| Formula | Symmetry | Case | Theory | Remark | Result |
|---|---|---|---|---|---|
| entrance-channel complex of the gas-phase Co(CO)3 + HCl → CoHCl(CO)3 oxidative addition | - | doublet | ωB97X-D3(BJ) | - | relative entropy at 298 K and 1 bar (vs. separated reactants) -108.7 J/(mol K); net charge of the first reactant fragment from Hirshfeld population analysis -0.20 e; net spin population on the first reactant fragment 0.98 |
| atomic B adlayer on Ir(211) | - | 1.09 nm² cell | RPBE//rev-vdW-DF2 | the surface itself rearranges; lies above a mixture of thinner and denser layers in rev-vdW-DF2 | mean formation energy per adsorbate at 14.6 per nm², against BH3(g) and H2(g) -1.13 eV; mean formation energy per adsorbate at 16.4 per nm², against BH3(g) and H2(g) -1.12 eV; mean formation energy per adsorbate at 21.9 per nm², against BH3(g) and H2(g) -1.01 eV |
| amorphous In-Ga-Zn oxide (In:Ga:Zn = 1:1:2) | - | In atom (neighbours O at 2.03, 2.14, 2.18, 2.23, 2.26 and 2.55 Å; nearest metal Ga at 2.86 Å; 4.3 Å from the defect) at an O vacancy (charge +1; the missing O was bonded to 2 Ga and 1 Zn; nearest metals Ga at 1.5 Å, Ga at 1.8 Å, Zn at 2.0 Å, In at 3.2 Å and Zn at 3.2 Å) | HSE06 on r2SCAN geometries | not checked against measurements; a learned potential made the glass; the structure isn't a minimum in HSE06; this method's Ga and In couplings were 30 to 70% too small in two measured radicals; the isotropic part lacks core polarization; this form is never the stable one in HSE06 | ¹¹⁵In isotropic hyperfine coupling constant 47.4 MHz; ¹¹⁵In hyperfine coupling tensor principal component (smallest in magnitude) 46.3 MHz; middle eigenvalue of the In-115 hyperfine matrix (ordered by magnitude) 46.5 MHz; principal ¹¹⁵In hyperfine coupling constant of greatest magnitude 49.5 MHz |
| HCl on Si-terminated TaSi2(10-12) | - | - | detailed balance with unit sticking on optB88-vdW//rev-vdW-DF2 | the same calculation in rev-vdW-DF2 missed its lab check on binding energies | log10 of the rate constant for desorption in s⁻¹ at 200 °C 11.3; log10 of the rate constant for desorption in s⁻¹ at 300 °C 11.7; log10 of the rate constant for desorption in s⁻¹ at 400 °C 12.0 |
| a-Si3N4 with 4.3 NH2/nm² and 4.3 NH/nm² | - | reaction N-H* + Ru(EtCp)2 → N-Ru(EtCp)* + EtCpH (Ru(EtCp)2 = bis(ethylcyclopentadienyl)ruthenium) at a full inhibitor layer of butanoic acid (bound by nPrCOOH + NH2* → C4H7O2* + NH3; 4.3 per nm²), 1.16 nm² cell, gas at 10 Pa | transition-state theory on ωB97M-V//r2SCAN+rVV10 | not checked against measurements; from a constrained structure, not a true saddle; its edge-sharing tetrahedra may be unusually reactive; one patch of a glass that a learned potential made; the final products' energy is unknown; the slab has a lower form; with estimated vibrations | log10 of the site-normalised net rate (s⁻¹) at 150 °C, parallel reactions not considered -67.1; log10 of the site-normalised net rate (s⁻¹) at 250 °C, parallel reactions not considered -54.5; log10 of the site-normalised net rate (s⁻¹) at 350 °C, parallel reactions not considered -46.0 |
| Ru | #194 | in compression along [10-10], other stresses relaxed | DFT (r2SCAN) | past the first instability in r2SCAN | relative volume change at 11% compressive strain -4.1 %; relative volume change at 12% compressive strain -3.8 %; relative volume change at 12.2% compressive strain -3.7 %; relative volume change at 12.5% compressive strain -3.4 %; relative volume change at 12.8% compressive strain -3.3 % |
| polar orthorhombic ZrO2 (space group Pca2_1) with 6.25% of the cations replaced by Y and 6.25% by Nb | - | stress-free, one quasi-random Zr28Y2Nb2O64 cell, uniform polarization reversal with the polar and spacer layers swapping roles | r2SCAN+rVV10 | this method missed its lab check; real films switch at far lower fields | intrinsic switching field from the maximum slope of the energy path, forward 8.3 MV/cm; intrinsic coercive field for backward switching, from the steepest slope of the energy path 9.4 MV/cm |
| Si substituting for Ti at the asymmetric 82° grain boundary (-1 3 -2)/(-1 0 1) in C54 TiSi2 | - | lowest arrangement found, 4.97 antisite atoms per nm², with a the shortest axis and c the longest | DFT (r2SCAN) | not checked against measurements | segregation energy averaged over the antisite atoms (from a substitutional site in bulk TiSi2, negative = favourable) -1.92 eV |
| Na2CdPb | #216 | r2SCAN structure | LAK + Boltzmann transport with a constant mean free path | the same calculation in r2SCAN missed its lab check | effective carrier density derived from the magnitude of the averaged Hall coefficient at 295 K 0.236 ×10²² cm⁻³; μ_Hall/ℓ (T = 295 K, MFP ℓ in nm) 4.03 cm²/(V s) |
| a free-standing (011) film of 8 cation layers cut from polar orthorhombic (Pca21) HfO2 | - | polar axis c, with 3 H2O taken up on each face and 1 × (H⁺ taken off on the positive face and H⁺ added on the negative face) per 37 Å² cell | r2SCAN+rVV10 | not checked against measurements; some molecules are loosely bound and turn easily; sensitive to the arrangement of H; the k-mesh can miss a band edge | electron affinity E_vac − E_C (bulk E_C, surface with positive bound polarization charge) 1.54 eV; electron affinity of the P− face measured from the bulk E_C 1.62 eV |
| 4H-SiC | - | substitutional copper impurity at the silicon site (Cu(Si)), on the hexagonal site of Si, net spin 2 μB at charge -1 and 1 μB at charge -2 | DD-r2SCAN + one-dimensional multiphonon theory with HSE06 coupling | from an extrapolated curve; other routes probably dominate; such values missed their lab check badly, and real capture can be far faster | direct multiphonon electron capture cross-section at 300 K, charge state -1 8.5e-24 cm² |
| diamond cubic Si | Fd-3m | interstitial C next to interstitial F, charge 0, spin 1/2, about Cs symmetry, nucleus: Si with 4 Si at 2.32 to 2.36 Å, 3.29 Å from the atom with the most spin, mean of 2 alike | hybrid DFT (HSE06) | sensitive to the k-mesh; the isotropic part lacks core polarization | ²⁹Si principal hyperfine coupling constant (smallest in magnitude) -25.3 MHz; ²⁹Si A-tensor principal component of second-largest magnitude -26.0 MHz; silicon-29 hyperfine interaction along the principal axis of strongest coupling -39.0 MHz |
| amorphous InGaZnO4 | - | O atom (bonded to 2 In and 1 Ga at 1.90 to 2.09 Å), defect-free, quenched sample 4 | DFT (r2SCAN) | such values missed their lab check; a learned potential made the glass | nuclear quadrupole coupling constant C_Q of ¹⁷O 3.48 MHz; quadrupolar asymmetry 0.16 |
| TiC | #225 | substitutional zinc impurity at the carbon site (Zn(C)) | optB86b-vdW on r2SCAN geometries | not checked against measurements | Zn impurity formation energy, referenced to bulk Zn and diamond 3.36 eV |
| amorphous In-Ga-Zn oxide (In:Ga:Zn = 5:1:6) | - | O atom (bonded to 1 In, 1 Ga and 2 Zn at 1.86 to 2.24 Å), defect-free, quenched sample 3 | DFT (r2SCAN) | such values missed their lab check; a learned potential made the glass | nuclear quadrupole coupling constant C_Q of ¹⁷O -3.99 MHz; quadrupolar asymmetry 0.88 |
| Dy-doped wurtzite GaN with Dy on 8.33% of cation sites | - | stress-free, one quasi-random Ga44Dy4N48 cell, single domain | DFT (PBEsol) | not checked against measurements | C11 305 GPa; C12 128 GPa; C13 104 GPa; C33 316 GPa; C44 81 GPa |